* Hf-Rh-Pd-Al compound Hf3RhPd2Al3 [P-62m], (10-10)-oriented surface, 6.2 Å film: DFT-r2SCAN specific surface energy 2.14 J m⁻²
* (100) Ga4AlN3P2 surface [C2], 15.4 Å film: vdW-DF3-opt2 (remark: doubtful: it includes the strain energy of another functional's geometry) specific surface energy 2.05 J m⁻²
* (110) NbW2Ge2Si4 surface [I4mm], 6.9 Å film: HISS (remark: doubtful: it includes the strain energy of another functional's geometry) specific surface energy 2.45 J m⁻²
* BaCu2Te2 (barium copper telluride) [Pnma], (010)-oriented surface, 8.8 Å film: BEEF-vdW (remark: doubtful: it includes the strain energy of another functional's geometry) specific surface energy 0.41 J m⁻²
* W-Rh-Pt compound WRhPt [Imm2], (100)-oriented surface, 6.8 Å film: DFT-r2SCAN specific surface energy 2.82 J m⁻²
* (110) ordered AlP0.5As0.5 surface [I-42d], 3.9 Å film: DFT-HSE06 specific surface energy 0.71 J m⁻²
* Pd-Cu-Zn compound Pd6CuZn2 [Fmmm], (100)-oriented surface, 8.0 Å film: DFT-r2SCAN specific surface energy 1.64 J m⁻²
* V-W compound V4W [R-3m], (0001)-oriented surface, 13.0 Å film: r2SCAN+SOC specific surface energy 3.12 J m⁻²